- near-interface oxygen vacancy in a-HfO2/a-SiO2, 2-coordinated site (all Si) in amorphous SiO2, 3.1 Å away from interface 1: HSE06 hybrid DFT (remark: one site in one model; this method missed its lab check; includes rebonding) mass-weighted displacement ΔQ between charge states +2 and 0 19.7 amu^½ Å
- gas-phase dissociative electron attachment e⁻ + nPrNH2 → CH3CH2CH2NH + H⁻, parent molecule: propylamine: r2SCAN-D4//ωB97X-D3(BJ) (remark: not checked against measurements) thermochemical threshold Eth(0 K) 3.29 eV
- clean (110) surface of tungsten, reaction [C3H9O3Si]* + HfCp(NMe2)3 → NMe2* + [C3H9O3Si]Hf(C5H5)(NMe2)2* (HfCp(NMe2)3 = (cyclopentadienyl)tris(dimethylamido)hafnium) at a full inhibitor layer of trimethoxy(phenyl)silane (bound by SiPh(OMe)3 → SiC9H13O3* + ½ H2; 1.3 per nm²), at a gas pressure of 10 Pa, in a 1.48 nm² simulation cell: transition-state theory on optB88-vdW//r2SCAN+rVV10 (remark: not checked against measurements; a product has no bond to the surface, and might desorb; other bonds change too; with estimated vibrations) lg(r_net / s⁻¹) per site, competing pathways excluded, T = 150 °C -21.2, lg(r_net / s⁻¹) per site, competing pathways excluded, T = 250 °C -18.0, lg(r_net / s⁻¹) per site, competing pathways excluded, T = 350 °C -16.2
- the reaction Ru(C2H5)(CO)2* → Ru(C2H5)(CO)* + CO* on Ru(0001): optB88-vdW//rev-vdW-DF2 (remark: this method puts whole depositions too far uphill) reaction energy E_rxn, non-interacting separate adsorbates 0.00 eV